First-principles data

Ni (001) on top of LiNbO<sub>3</sub> (11−20) by r²SCAN+rVV10 (remark: this method failed a lab check: a work of adhesion's change between two substrates) → reversible work per unit area to separate the interface into two free surfaces 1.71 J m-2, work of adhesion (limited to the metal's work of cohesion) 1.71 J m-2, Young contact angle θ<sub>Y</sub> 114 °
PtIn<sub>2</sub> (111) on top of InSbS<sub>3</sub> (001) by r²SCAN+rVV10 (remark: this method failed a lab check: work of separation) → work per unit area to separate the interface into two free surfaces 0.443 J m-2
Al (110) on top of PdTe<sub>2</sub> (0001), coincidence cell 2 by r²SCAN+rVV10 → work per unit area to separate the interface into two free surfaces 1.10 J m-2, shortest nearest-neighbour distance across the interface 2.64 Å, contact potential difference Φ(Al) − Φ(PdTe<sub>2</sub>) -0.582 eV
Y<sub>3</sub>GaO<sub>6</sub> (110) on top of YAlO<sub>3</sub> (001) by r²SCAN+rVV10 → work per unit area to separate the interface into two free surfaces 2.49 J m-2, shortest nearest-neighbour distance across the interface 1.95 Å, interface dipole potential -1.39 eV
P63/mmc MgMoN2(10-14) on Fm-3m MgO(100), fit 2 by r²SCAN+rVV10 → work per unit area to separate the interface into two free surfaces 1.48 J m-2, shortest nearest-neighbour distance across the interface 2.12 Å, interface dipole potential 1.04 eV
Pb (111) on top of Mo<sub>2</sub>N (100) by r²SCAN+rVV10 → reversible work per unit area to separate the interface into two free surfaces 1.72 J m-2, work of adhesion (limited to the metal's work of cohesion) 0.931 J m-2, Young contact angle θ<sub>Y</sub> 0 °, equilibrium interface separation d<sub>eq</sub> 2.55 Å
Im-3m W(110) on Pca21 HfO2(100), fit 2 by r²SCAN+rVV10 (remark: this method failed a lab check: work of separation) → work per unit area to separate the interface into two free surfaces 2.23 J m-2
Ir (110) on top of As<sub>2</sub>Te<sub>3</sub> (100) by r²SCAN+rVV10 (remark: this method failed a lab check: work of separation) → work per unit area to separate the interface into two free surfaces 2.96 J m-2
hexagonal Co (0001) on top of ScAlO<sub>3</sub> (110), coincidence cell 2 by r²SCAN+rVV10 (remark: this method failed a lab check: work of separation) → work per unit area to separate the interface into two free surfaces 1.30 J m-2
ThRh<sub>3</sub> (100) on top of cubic TaN (100), coincidence cell 2 by r²SCAN+rVV10 → work per unit area to separate the interface into two free surfaces 4.08 J m-2, shortest nearest-neighbour distance across the interface 2.30 Å, contact potential difference Φ(ThRh<sub>3</sub>) − Φ(TaN) 1.81 eV
CuNbO<sub>3</sub> (021) on top of Ca<sub>2</sub>Si (001) by r²SCAN+rVV10 → work per unit area to separate the interface into two free surfaces 2.12 J m-2, shortest nearest-neighbour distance across the interface 1.77 Å, interface dipole potential 2.31 eV
Ca<sub>2</sub>SiO<sub>4</sub> (010) on top of CaNb<sub>2</sub>O<sub>6</sub> (100) by r²SCAN+rVV10 → work per unit area to separate the interface into two free surfaces 1.78 J m-2, shortest nearest-neighbour distance across the interface 2.23 Å, interface dipole potential 1.33 eV
Li (100) on top of IrO<sub>2</sub> (110) by r²SCAN+rVV10 → work per unit area to separate the interface into two free surfaces 3.64 J m-2, shortest nearest-neighbour distance across the interface 1.80 Å, contact potential difference Φ(Li) − Φ(IrO<sub>2</sub>) -3.04 eV
PtS (100) on top of Ge (111) by r²SCAN+rVV10 → work per unit area to separate the interface into two free surfaces 1.73 J m-2, shortest nearest-neighbour distance across the interface 2.43 Å, interface dipole potential -0.138 eV
MnPt (001) on top of Hf<sub>3</sub>Te<sub>2</sub> (001) by r²SCAN+rVV10 → work per unit area to separate the interface into two free surfaces 1.26 J m-2, shortest nearest-neighbour distance across the interface 2.64 Å, contact potential difference Φ(MnPt) − Φ(Hf<sub>3</sub>Te<sub>2</sub>) 1.12 eV
CsF (100) on top of Ca<sub>4</sub>Bi<sub>2</sub>O (001) by r²SCAN+rVV10 → work per unit area to separate the interface into two free surfaces 0.530 J m-2, shortest nearest-neighbour distance across the interface 2.22 Å, interface dipole potential -3.59 eV
PbS (111) on top of K<sub>2</sub>S<sub>3</sub> (110) by r²SCAN+rVV10 → work per unit area to separate the interface into two free surfaces 0.442 J m-2, shortest nearest-neighbour distance across the interface 3.09 Å, interface dipole potential 0.200 eV
Fddd InOF(100) on I-42d CuInS2(110) by r²SCAN+rVV10 → work per unit area to separate the interface into two free surfaces 0.969 J m-2, shortest nearest-neighbour distance across the interface 2.10 Å, interface dipole potential 0.880 eV
MoSe<sub>2</sub> (0001) on top of MgB<sub>9</sub>N (0001) by r²SCAN+rVV10 → work per unit area to separate the interface into two free surfaces 0.490 J m-2, shortest nearest-neighbour distance across the interface 2.64 Å, interface dipole potential 0.122 eV
NbSb<sub>2</sub> (20-1) on top of W<sub>2</sub>B (101) by r²SCAN+rVV10 → work per unit area to separate the interface into two free surfaces 2.90 J m-2, shortest nearest-neighbour distance across the interface 2.39 Å, contact potential difference Φ(NbSb<sub>2</sub>) − Φ(W<sub>2</sub>B) 0.371 eV
P-43m Cu3TaSe4(110) on R-3m RbLaO2(10-14) by r²SCAN+rVV10 → work per unit area to separate the interface into two free surfaces 0.881 J m-2, shortest nearest-neighbour distance across the interface 1.81 Å, interface dipole potential 1.57 eV
LaYO<sub>3</sub> (001) on top of HoNiSb (110) by r²SCAN+rVV10 → work per unit area to separate the interface into two free surfaces 2.05 J m-2, shortest nearest-neighbour distance across the interface 1.95 Å, interface dipole potential -2.21 eV
TaO<sub>2</sub> (100) on top of ScAlO<sub>3</sub> (100) by r²SCAN+rVV10 (remark: this method failed a lab check: work of separation) → work per unit area to separate the interface into two free surfaces 2.06 J m-2
Au (100) on top of PdSe<sub>2</sub> (001) by r²SCAN+rVV10 (remark: this method failed a lab check: work of separation) → work per unit area to separate the interface into two free surfaces 1.01 J m-2